According to MACE-MPA-0 (machine-learned potential), the Ca2GePt2(100) surface (Fdd2, #43) (4.9 Å thick film) has a γ_surf of 1.0 J/m2. At the WC level, the (010) surface of Fe3CoNi6 (P21/m) (4.0 Å film) (remark: doubtful: it includes the strain energy of another functional's geometry) shows a γ_surf of 2.7 J/m2. According to r²SCAN, the Au2Cu2SbSn(100) surface (I4mm, #107) (6.2 Å thick film) has a γ_surf of 0.8 J/m2. According to LDA, the Mg2PtSn(110) surface (P4/mmm, #123) (4.4 Å thick film) has a γ_surf of 1.1 J/m2. At the HSE06 level, the AlAs3BGa(100) surface (Imm2, #44) (7.5 Å thick film) (remark: doubtful: it includes the strain energy of another functional's geometry) shows a γ_surf of 0.7 J/m2. At the HSE06 level, the (100) surface of CaAg2Zn2 (I4/mmm) (4.1 Å film) (remark: doubtful: it includes the strain energy of another functional's geometry) shows a γ_surf of 0.7 J/m2. At the r²SCAN+SOC level, the AuGdSn(10-10) surface (P6_3mc, #186) (4.0 Å thick film) (remark: doubtful: it includes the strain energy of another functional's geometry) shows a γ_surf of 1.2 J/m2. At the HSEsol level, the (010) surface of La3Rh4Ga2 (C2/m) (8.4 Å film) (remark: doubtful: it includes the strain energy of another functional's geometry) shows a γ_surf of 1.3 J/m2. According to HSE06, the (100) surface of InAl4As3Sb2 (Imm2) (8.4 Å film) has a γ_surf of 0.6 J/m2. According to PBEsol, the Rh3W(001) surface (Pmmn, #59) (4.7 Å thick film) has a γ_surf of 2.7 J/m2. At the PBEsol level, the Cs2PdSb2(010) surface (Cmcm, #63) (15.1 Å thick film) shows a γ_surf of 0.2 J/m2. According to WC, the (001) surface of Nb3Ga2C (P4132) (5.3 Å film) (remark: doubtful: it includes the strain energy of another functional's geometry) has a γ_surf of 2.6 J/m2. At the MS0 level, the Al6Ir5Rh(010) surface (Cmmm, #65) (12.7 Å thick film) (remark: doubtful: it includes the strain energy of another functional's geometry) shows a γ_surf of 2.2 J/m2. According to HSE06, the CaRhSi(100) surface (P4/nmm, #129) (4.1 Å thick film) (remark: doubtful: it includes the strain energy of another functional's geometry) has a γ_surf of 1.2 J/m2. At the LDA level, the BaSn2Te3(010) surface (P-1, #2) (14.0 Å thick film) (remark: doubtful: it includes the strain energy of another functional's geometry) shows a γ_surf of 0.4 J/m2. At the r²SCAN level, the Ga2VZr6(10-10) surface (P-62m, #189) (6.5 Å thick film) shows a γ_surf of 1.8 J/m2.